Simulation summary

rev-vdW-DF2 gives the step in which adsorbed Ir(CH2CHCHCH2) and adsorbed O react to give adsorbed Ir(CH2CHCHCH) and adsorbed OH on Ir(100) (remark: this method puts whole depositions too far uphill) a ΔrE for separately adsorbed species of -0.13 eV.
optB88-vdW//rev-vdW-DF2 predicts that the reaction Zr(MeCp)2* + H* → Zr(MeCp)* + MeCpH* on Al-terminated D023-ZrAl3(110) (MeCpH: 1-methylcyclopentadiene) (remark: this method puts whole depositions too far uphill) has a ΔrE for separately adsorbed species of -0.16 eV.
r2SCAN+rVV10//rev-vdW-DF2 gives the surface reaction CCHCHCHO_ads → CCHCHCO_ads + H_ads on single-crystal Pt(111) (remark: not checked against measurements) a ΔrE for separately adsorbed species of -0.40 eV.
rev-vdW-DF2 predicts that the reaction N2H4* → NH2NH* + H* on Rh(111) precovered with 1.9 (MeCp) per nm² (1.57 nm² cell) (remark: not checked against measurements) has a ΔrE for separately adsorbed species of -0.41 eV.
RPBE//r2SCAN+rVV10 gives the etch step (*Ge)(*GeH)2GeF + F(g) → (*GeH)2GeF2 + *Ge• (F• breaking the Ge-Ge back bond) on H-terminated Ge(110) with one H per top-layer Ge atom (1.36 nm² cell) (remark: not checked against measurements) a ΔE_rxn (separated reactants → product) of -2.95 eV.
r2SCAN+rVV10//rev-vdW-DF2 gives the reaction AlH(EtCp)* → Al(EtCp)* + H* on Al-terminated Ni2Al3(10-11) (remark: this method puts whole depositions too far uphill) a ΔrE for separately adsorbed species of -0.22 eV.
optB88-vdW//rev-vdW-DF2 gives the reaction H2* → 2 H* on Al-terminated RuAl(100) precovered with 20.5 H per nm² (1.07 nm² cell) (remark: not checked against measurements) a ΔrE for separately adsorbed species of 0.08 eV.